We ran HSE on oxygen vacancy near the HfO2/Si(001) interface (amorphous HfO2 side, 1.1 Å from Si/HfO2 interface 1 at the upper Si(001) face, site with 2 Hf and 1 Si as bonded neighbors) (remark: one site in one model; shallow levels aren't counted) and found that its stable charge across the gap of Si is 0.00 e.
We ran TASK on a regular Si-Si bond near the interface of SiO2 on Si(001) (model 3) (1.6 Å into the Si from interface 1) (remark: one site in one model; shallow levels aren't counted) and found that its stable charge across the gap of Si is 0.00 e.
When a trivalent silicon center (three Si-Si back bonds) plus added fluorine near the (001) Si/Al2O3 boundary (0.6 Å from the bottom Al2O3/Si(001) interface (interface 2), on the Si side) is calculated with r²SCAN (remark: one site in one model; shallow levels aren't counted; a lower structure may be missing), the stable charge across the gap of Si is 0.00 e.
We ran HISS on a Si dangling bond (backed by three Si, a centre of the Pb family) near the interface of Si4O5N2 on (001)-oriented Si (at a depth of 0.9 Å in the Si from interface 1) (remark: one site in one model; shallow levels aren't counted) and found that its stable charge across the gap of Si is 0.00 e.
When a Si dangling bond (backed by two N and one O) with added H near the interface of Si2N2O on Si(001) (3.5 Å into the amorphous Si2N2O from interface 1) is calculated with HSE (remark: one site in one model; shallow levels aren't counted; a lower structure may be missing), the stable charge across the gap of Si is 0.00 e.